We ran HSE06 on r2SCAN geometries on an O atom (bonded to 2 In and 2 Zn at 2.05 to 2.13 Å) in a-InZnO (In:Zn = 2:1) (melt-quench model no. 1, without defects) (remark: such values missed their lab check; a learned potential made the glass; the sign means little, as η is near 1) and found that its C_Q(¹⁷O) is 2.89 MHz.